Computed values

crystal  symmetry  case  theory  remark  heat of formation [eV atom⁻¹]  observed
SrIn2Bi  Pmmn  -  DFT (r2SCAN)  -  -0.43  -
Rb2SnBr5Cl  I4mm  -  hybrid DFT (HSE06)  -  -1.41  -
Ga6Te3SeS2  Cm  sheet, 1 layer  rVV10  -  -0.40  -
Ta3Te2  I4/mmm  -  DFT-LDA  doubtful: it includes the strain energy of another functional's geometry  -0.25  -
W2MoSeS3Te2  Cm  -  DFT-LDA  doubtful: it includes the strain energy of another functional's geometry  -0.72  -
TlHClBr  Cm  -  DFT (PBEsol)  -  -0.70  -
NbMnIrAl  F-43m  -  DFT (r2SCAN)  -  -0.55  -
Ag3Sb  P6_3/mmc  -  MACE-MPA-0 (machine-learned potential)  -  0.01  Ag3Sb (phase not stated): formation enthalpy = -23 kJ/mol (298 K)